Calculations on LuY2C6 (space group I4/mmm) with DFT-PBE yield a volume of 13.6 Å³ per atom.